Calculated properties

In-Zn-O in the amorphous phase (In:Zn at. ratio 5:1), O atom (bonded to 4 In; to 3 In and 1 Zn without the defect; 2.28 Å from the defect) at an O vacancy with one H 3.4 Å away (charge -1; as H on metal; the missing O was bonded to 3 In and 1 Zn; the metals nearest to the vacant site are In at 1.7 Å, In at 2.0 Å, In at 2.4 Å, In at 2.5 Å and Zn at 3.7 Å) / LAK on r²SCAN geometries (remark: such values missed their lab check; a learned potential made the glass; the structure isn't a minimum in HSE06; it may ionize in a larger cell; metals trap two of the electrons, and in HSE06 such forms are almost never as stable as charge +1) / C_Q(¹⁷O): -3.65 MHz
In-Ga-O in the amorphous phase (In:Ga at. ratio 3:1), O atom (bonded to 3 In; 2.91 Å from the defect) at interstitial H (charge -1; as H on metal; nearest metals In at 1.9 Å, In at 2.0 Å, Ga at 2.7 Å, In at 3.2 Å and In at 3.2 Å) / LAK on r²SCAN geometries (remark: such values missed their lab check; a learned potential made the glass; usually not the lowest form at this charge; includes a lasting rearrangement of the glass) / C_Q(¹⁷O): 4.21 MHz
Ga-Zn-O in the amorphous phase (Ga:Zn at. ratio 5:1), O atom (bonded to 2 Ga and 1 Zn; 3.05 Å from the defect) at an O vacancy holding two H (charge +2; as one H on metal and a hydroxyl; the missing O was bonded to 3 Ga; nearest metals Ga at 1.8 Å, Ga at 1.8 Å, Ga at 2.5 Å, Ga at 3.3 Å and Ga at 3.4 Å) / LAK on r²SCAN geometries (remark: such values missed their lab check; a learned potential made the glass) / C_Q(¹⁷O): 4.88 MHz
amorphous In-Ga-Zn oxide (In:Ga:Zn = 2:1:3), O atom (bonded to 2 In and 2 Zn; 3.49 Å from the defect) at an O vacancy holding one H (charge -1; as H on metal; the missing O was bonded to 1 In and 3 Zn; nearest metals In at 1.6 Å, Zn at 2.0 Å, Zn at 2.0 Å, Zn at 2.2 Å and Zn at 3.1 Å) / r2SCAN meta-GGA (remark: such values missed their lab check; a learned potential made the glass; it may ionize in a larger cell; metals trap two of the electrons, and in HSE06 such forms are almost never as stable as charge +1) / C_Q(¹⁷O): 4.18 MHz / quadrupolar asymmetry: 0.53
Ga-Zn-O in the amorphous phase (Ga:Zn at. ratio 1:1), O atom (bonded to 2 Ga and 1 Zn; 2.60 Å from the defect) at an O vacancy holding one H (charge +1; as H on metal; the missing O was bonded to 2 Ga and 1 Zn; nearest metals Ga at 1.8 Å, Ga at 1.9 Å, Zn at 2.6 Å, Zn at 2.9 Å and Ga at 3.3 Å) / HSE06 on r²SCAN geometries (remark: such values missed their lab check; a learned potential made the glass) / C_Q(¹⁷O): 3.69 MHz
Ga-Zn-O in the amorphous phase (Ga:Zn at. ratio 1:2), O atom (bonded to 1 Ga and 3 Zn; 3.93 Å from the defect) at an O vacancy with one H 2.8 Å away (charge -1; as H on metal; the missing O was bonded to 3 Ga; the metals nearest to the vacant site are Ga at 1.5 Å, Ga at 1.6 Å, Ga at 2.5 Å, Zn at 3.3 Å and Zn at 3.7 Å) / HSE06 on r²SCAN geometries (remark: such values missed their lab check; a learned potential made the glass; metals trap two of the electrons, and in HSE06 such forms are almost never as stable as charge +1) / C_Q(¹⁷O): -2.49 MHz
amorphous In-Ga-Zn oxide (In:Ga:Zn = 5:1:6), O atom (bonded to 1 In and 3 Zn; 2.37 Å from the defect) at an O vacancy with one H 2.1 Å away (charge -1; as H on metal; the missing O was bonded to 2 In and 2 Zn; the metals nearest to the vacant site are In at 1.4 Å, Zn at 2.2 Å, Zn at 2.6 Å, Zn at 2.7 Å and In at 2.7 Å) / HSE06 on r²SCAN geometries (remark: such values missed their lab check; a learned potential made the glass; the structure isn't a minimum in HSE06; it may ionize in a larger cell; metals trap two of the electrons, and in HSE06 such forms are almost never as stable as charge +1; the sign means little, as η is near 1) / C_Q(¹⁷O): -3.49 MHz
amorphous Ga-Zn oxide (Ga:Zn = 2:1), O atom (bonded to 1 Ga and 3 Zn; 3.17 Å from the defect) at interstitial H (charge -1; as a hydroxyl; nearest metals Zn at 2.3 Å, Ga at 2.5 Å, Ga at 3.1 Å, Zn at 3.4 Å and Ga at 3.4 Å) / r2SCAN meta-GGA (remark: such values missed their lab check; a learned potential made the glass; metals trap two of the electrons) / C_Q(¹⁷O): 2.57 MHz / quadrupolar asymmetry: 0.56